Computed values

[B2GP-PLYP-D3(BJ)//ωB97X-D3(BJ)] gas-phase dissociative electron attachment e⁻ + TeEtCl → TeEt + Cl⁻ (remark: not checked against measurements): thermochemical threshold energy at 0 K = -0.90 eV
[r2SCAN-D4//ωB97X-D3(BJ)] electron-impact fragmentation of InClI gas into the cation InI⁺ and the atomic anion Cl⁻ (remark: not checked against measurements): thermochemical threshold energy at 0 K = 7.36 eV
[CCSD(T)//ωB97X-D3(BJ)] the gas-phase ion-pair formation e⁻ + Mg(vinyl)2 → Mg(vinyl)⁺ + C2H3⁻ + e⁻ (remark: not checked against measurements): thermochemical threshold energy at 0 K = 9.13 eV
[ωB97M-V//ωB97X-D3(BJ)] gas-phase dissociative electron attachment e⁻ + NiCl2(SMe2) → NiCl2⁻ + Me2S (remark: not checked against measurements): thermochemical threshold energy at 0 K = -1.86 eV